Calculated properties

Compound; Symmetry; Case; Method; Computed energy gap [eV]; experimental value
Ti₂WRh; P4/mmm, tetragonal; -; HSE; 0.00; -
4H-SiC; P6₃mc, hexagonal; at a pressure of 10 GPa; GW (G0W0 from HSE06); 3.46; SiC (4H, P63mc) at ambient pressure: band gap 3.3 eV